First-principles data

monoclinic hafnia (P21/c), Ir_i defect, overall spin moment 1 μB when the defect charge is +4, 0 μB when it is +3 by HSE06 (remark: an unsure charge correction; such values missed their lab check) → relaxation energy (charge +4, from the geometry of charge +3) 0.84 eV, Huang Rhys factor (charge +4, from the geometry of charge +3) 18, effective phonon energy (charge +4, along the +4/+3 configuration coordinate) 38 meV, relaxation energy (charge +3, from the geometry of charge +4) 0.87 eV, Huang Rhys factor (charge +3, from the geometry of charge +4) 19, effective phonon energy (charge +3, along the +4/+3 configuration coordinate) 37 meV